- monoclinic zirconium dioxide, complex of a carbon-for-oxygen substitution and an yttrium-for-zirconium substitution, charge +2, spin 1/2, on the O site with 3 Zr at a mean 2.09 Å, about C1 symmetry, nucleus: C with 2 O at 1.37 to 1.40 Å, 2 Zr at 2.31 to 2.54 Å and 1 Y at 2.67 Å, part of the defect and with the most spin: hybrid DFT (HSE06) carbon-13 contact hyperfine coupling 77.5 MHz, ¹³C anisotropic hyperfine parameter b (A∥ = a + 2b) 55.7 MHz, integrated spin magnetization in the atom's Voronoi volume 0.513 electrons, local s-channel spin population (PAW-sphere projection) 0.020 electrons, p-orbital spin population in the atom's PAW sphere 0.274 electrons